Simulation summary

gaseous GeClBr, name: bromochlorogermylene by r²SCAN-D4//ωB97X-D3(BJ) (remark: not checked against measurements) => adiabatic ionization energy 9.73 eV, vertical electron affinity 1.35 eV, adiabatic electron affinity 1.61 eV, anion vertical detachment energy 1.78 eV
amorphous In-Ga-Zn oxide (In:Ga:Zn = 3:1:2), O atom (bonded to 3 In and 1 Zn at 1.94 to 2.25 Å), defect-free, quenched sample 4 by r²SCAN (remark: such values missed their lab check; a learned potential made the glass) => quadrupole coupling C_Q of ¹⁷O 1.35 MHz, field-gradient asymmetry η 0.72
gas-phase dissociative ionization e⁻ + Ru(MeCp)2 → Ru(MeCp) + MeCp⁺ + 2 e⁻ by PBE0-D3(BJ)//ωB97X-D3(BJ) (remark: not checked against measurements; a ground state's spin is unsure) => thermochemical threshold energy at 0 K 13.73 eV
B-doped rutile TiO2 with 2 B replacing Ti and 1 O vacancy per 16 formula units, lowest-energy configuration in the search, zero-stress geometry, symmetry P1, a ≤ b along the parent rutile axes by DFT-LDA (remark: the same calculation in PBEsol on the r2SCAN+rVV10 structure missed its lab check) => optical permittivity along a 6.45, optical permittivity along b 6.55, optical permittivity along c 7.20
an O vacancy with added 2 H near the interface of amorphous Al2O3 on amorphous In3GaZn2O8, 2.6 Å into the amorphous In3GaZn2O8 from interface 1 by r²SCAN (remark: one site in one model; the defect moves or rebonds away from this site; a lower structure may be missing; the passivant doesn't stay bonded at the defect; an unsure charge correction; not checked against measurements) => passivation reaction energy (negative if exothermic) exchanging atoms with H2 molecules (Fermi level at mid-gap of amorphous In3GaZn2O8) -1.94 eV
bare C54-TiSi2(001), O atom (bonded to C; O-C 1.15 Å; one of 3 alike) of intact adsorbed W(CO)6, coverage 0.64 per nm² by PBEsol ΔSCF on r²SCAN+rVV10 geometries (remark: its lab check passed, but had no case like this; the thin slab distorts; the surface is metastable, as it has a lower form; at best metastable, as a reacted form is lower; a charge-transfer final state, so the main line may lie higher) => core-level O 1s binding energy (from the Fermi level, calibrated to one measured line) 532.49 eV
wurtzite zinc oxide in P63mc, H-on-O substitution, in the q = +1 charge state by r²SCAN => distance from H to Zn (the 3 nearest Zn) 1.93 Å, distance from H to Zn (the 4th nearest Zn) 2.46 Å
nickel monosilicide in Pnma, S at a vacancy trap on the Si sublattice, 6 Ni and 2 Si around the sulfur atom by r²SCAN => shortest S-Ni distance 2.19 Å, shortest S-Si distance 2.76 Å, distance of S from the nearest ideal Si site (a vacated one) 0.08 Å